Calculated properties

Calculations on KLaO2 in R-3m (partner: Al(111)) with r²SCAN with HSE06's edges yield a Schottky barrier for electron injection from aluminum (111) calculated using r2SCAN with HSE06 band-edge positions of 4.31 eV and a Φ_Bp at the Al(111) contact (r2SCAN, HSE06 band edges) of 0.93 eV. With r²SCAN+rVV10, we obtain for a Mo(110) coating on scheelite-type CaWO4(001) (remark: this method failed a lab check: a work of adhesion's change between two substrates) a W_sep of 1.51 J m-2, an effective work of adhesion min(W_sep, 2γ_metal) of 1.51 J m-2 and a θ_c of 123 degrees. Calculations on Ga2NTa4 in P4/mmm with r2SCAN meta-GGA yield a shear modulus G of 66 GPa and a Young's modulus (Y) of 179 GPa. Calculations on Fd-3m La2Zr2O7(110) on F-43m ZnSe(110) with r²SCAN+rVV10 with HSE06 band edges yield a valence band offset (La2Zr2O7 relative to ZnSe) of -1.95 eV and a conduction band offset (La2Zr2O7 relative to ZnSe) of 1.25 eV. When Cu on C (diamond) is measured, the Schottky barrier for holes is 1.5 eV (film, (100) face, 298 to 973 K, B-doped about 1e17 cm-3, I-V thermionic emission fit). With r²SCAN+rVV10 with HSE06 band edges, we obtain for cubic Cu(111)/cubic C(111) (remark: this method failed a lab check: a barrier's change between two metals on one substrate) an n-SBH of 4.53 eV and a p-SBH of 0.776 eV. With r²SCAN+rVV10, we obtain for Fm-3m LiCl(100) on P2/c InTaO4(110) a W_sep of 0.459 J m-2, a minimum interfacial distance of 1.85 Å and an interface dipole barrier of 0.211 eV. Calculations on W7C3 in P63 with r2SCAN meta-GGA yield a D_calc of 17.15 g cm⁻³, a decomposition energy (negative if stable) of 119 meV atom⁻¹, an atomisation energy per atom of 7.85 eV/atom and an electronic density of states at the Fermi level N(E_F) of 0.41 per eV per atom. With r²SCAN+rVV10 with HSE06 band edges, we obtain for the cubic K2O(111)/rhombohedral RbTmO2(0001) interface, coincidence cell 2 (remark: 4f levels left out) a valence band offset (K2O relative to RbTmO2) of 0.929 eV and a conduction band offset (K2O relative to RbTmO2) of -0.972 eV. With r²SCAN+rVV10, we obtain for tetragonal In(110)/monoclinic HfO2(10-1), coincidence cell 3 a minimum interfacial distance of 2.19 Å and an interface dipole barrier of 0.350 eV. Calculations on P63/mmc Ta2GaC(0001) on P63mc AlN(0001)A with r²SCAN+rVV10 with HSE06 band edges (remark: this method failed a lab check: a barrier's change between two metals on one substrate) yield an n-SBH of 2.41 eV and a p-SBH of 3.23 eV. Calculations on the cubic CsF(100)/cubic Y2O3(110) interface with r²SCAN+rVV10 with HSE06 band edges yield a valence band offset (CsF relative to Y2O3) of -2.13 eV and a conduction band offset (CsF relative to Y2O3) of -0.459 eV. With r²SCAN+rVV10, we obtain for Fm-3m Cu(110) on Pnma Pt3Ge2(100) a W_sep of 3.66 J m-2, a minimum interfacial distance of 2.57 Å and a Φ(Cu) − Φ(Pt3Ge2) of -0.535 eV. Calculations on melilite-type Al2O7SiSr2 with r2SCAN meta-GGA yield a shear modulus G of 57 GPa and a Young's modulus (Y) of 146 GPa. Calculations on cubic KCl(100)/rhombohedral Ca2PI(0001), coincidence cell 2 with r²SCAN+rVV10 yield a W_sep of 0.118 J m-2, a minimum interfacial distance of 3.45 Å and an interface dipole barrier of -0.0913 eV. Calculations on hexagonal MoC(10-10)/cubic BaSnO3(110), coincidence cell 2 with r²SCAN+rVV10 yield a minimum interfacial distance of 1.36 Å and an interface dipole barrier of 0.691 eV. With r²SCAN+rVV10 with HSE06 band edges, we obtain for the cubic RbF(100)/orthorhombic BaTiO3(100) interface, coincidence cell 2 a valence band offset (RbF relative to BaTiO3) of -2.76 eV and a conduction band offset (RbF relative to BaTiO3) of 1.47 eV.